Calculated properties

Calculations on Zn(Ga)-Mn(Ga) in Ga1 N1 (charge -1, spin 2, about Cs symmetry, nucleus: Ga with 4 N at 1.93 to 1.95 Å, 3.21 Å from the atom with the most spin, mean of 2 alike) with r2SCAN on HSE06 geometries yield a ⁶⁹Ga nuclear quadrupole coupling eQV_zz/h of -4.31 MHz and a net spin within the atom's Voronoi cell of 0.010 electrons.